With RPBE//rev-vdW-DF2, we obtain for Rh(CH2CHCHCH2)Cp adsorbed on Rh(211) precovered with 7.9 O per nm² (slab area 1.78 × 10⁻¹⁴ cm² per cell) (remark: the same calculation in rev-vdW-DF2 missed its lab check on clean surfaces) a formation energy (against Rh(CH2CHCHCH2)Cp(g)) of 0.75 eV and a change in adsorption energy from the clean surface (positive if weaker) of 2.00 eV.

With r²SCAN+rVV10, we obtain for AlN with dual cation substitution by In (12.5%) and La (12.5%) in the layered-hexagonal (h-BN-type) phase, layers held planar (0 GPa, Al$_{36}$In$_{6}$La$_{6}$N$_{48}$ quasirandom supercell, single configuration) an effective coordination number of N of 3.5 and a mean bond length of N of 1.959 Å.

Calculations on Ca-substituted GaSb (F-43m, 3.12% Ca occupancy on the Ga site, 5.5×10²⁰ cm⁻³) (periodic array of neutral dopants, at the undoped r2SCAN+rVV10 lattice, lowest competing form, site symmetry -43m) with r²SCAN (remark: not checked against measurements) yield an energy relative to the preferred form with site symmetry 3m of 0.24 eV, a mean nearest-neighbor distance of Ca of 2.922 Å and a displacement of Ca from the lattice site of 0.00 Å.

Calculations on the C-Y pair ($\mathrm{C_{O}}$–$\mathrm{Y_{Hf}}$) in polar orthorhombic hafnium oxide (space group Pca2$_{1}$, no. 29) (lowest-energy configuration for each charge state) with r²SCAN (remark: its two charges lie on unlike sites or axes; not checked against measurements) yield a transition level above valence band (0/-1) of 2.57 eV, a pressure coefficient of the transition level's height above the valence band (0/-1) of 8 meV/GPa and a pressure coefficient of the transition level's depth below the conduction band (0/-1) of 3 meV/GPa.

Calculations on the P-F pair ($\mathrm{P_{Si}}$–$\mathrm{F_{i}}$) in 4H-silicon carbide (4H polytype, charge +1, spin 1/2, on the quasi-cubic site of Si, about C1 symmetry, nucleus: F with 1 Si at 1.64 Å, part of the defect, 2.02 Å from the atom with the most spin) with HSE06 (remark: this charge is never the stable one) yield a net spin on the atom (in its Voronoi cell) of 0.087 electrons, a net s spin on the atom (in its PAW sphere) of 0.007 electrons and a net p spin on the atom (in its PAW sphere) of 0.063 electrons.

With PBEsol on HSE06 geometries, we obtain for the Ge-Mn pair ($\mathrm{Ge_{Ga}}$–$\mathrm{Mn_{Ga}}$) in wurtzite gallium nitride (space group P6$_{3}$mc, no. 186) (charge 0, spin 5/2, about C1 symmetry, nucleus: Mn with 4 N at 2.06 to 2.11 Å, part of the defect and with the most spin) (remark: not checked against measurements) a quadrupole coupling eQVzz/h of ⁵⁵Mn of 15.9 MHz.

Calculations on the reaction cyclo[CCH2CH2CCHCH2CHCH]* → cyclo[CCCH2CH2CCHCH2CH]* + H* on Ir(100) with rev-vdW-DF2 (remark: this method missed its lab check) yield an activation barrier from the adsorbed reactant of 0.17 eV.

Calculations on the Zr-Cu pair ($\mathrm{Zr_{Si}}$–$\mathrm{Cu_{i}}$) in quartz (silica) (space group P3$_{2}$21, no. 154) (charge 0, spin 1/2, about C1 symmetry, nucleus: Cu with 3 O at 2.13 to 2.44 Å and 1 Zr at 2.61 Å, part of the defect and with the most spin) with r²SCAN on HSE06 geometries (remark: not checked against measurements; this charge is never the stable one) yield a quadrupole coupling eQVzz/h of ⁶³Cu of 13.2 MHz.